Sr3Bi2O4Te2 in R-3m, No. 166
functional: rVV10
lowest q = 0 optical phonon frequency ν_opt (minus sign if imaginary): 18.11 cm^-1

Ga2InAsSb2 in Imm2, No. 44
functional: HSE06
calculated band gap Eg: 0.28 eV

Pd2Te2IBr3 in Pm
functional: HISS+SOC
calculated band gap Eg: 0.39 eV

CaHfSb in P4/nmm, No. 129
functional: LAK
electronic density of states near the Fermi level (within about 0.2 eV): 0.310 states/eV per atom

Ti6PtAl2 in P-62m, No. 189
functional: PBEsol
bulk elastic modulus: 132 GPa

Mg2PbHg3Se3Te3 in Cm, No. 8
functional: r2SCAN
remark: without LO-TO splitting
highest-frequency Γ mode without LO–TO splitting: 275 cm^-1

Hf5In in P-62m, No. 189
functional: optB86b-vdW
atomic volume: 21.7 Å³/atom

Sr2RhAuN in P4/mmm, No. 123
functional: r2SCAN
phonon resistivity ρph perpendicular to c at T = 300 K: 22.30 μΩ-cm
300 K lattice-scattering resistivity along c: 3.310 μΩ-cm
dimensionless electron–phonon coupling λel-ph: 0.166
mean free path of electrons at 300 K: 19.11 nm